First-principles data

Within DFT (r2SCAN), K(HF)(H₂PO₄) (No. 14) is found to have a shortest H–O bond length of 1.01 Å, a shortest H–F bond length of 1.02 Å, a shortest P–O bond length of 1.51 Å and a shortest K–F bond length of 2.63 Å.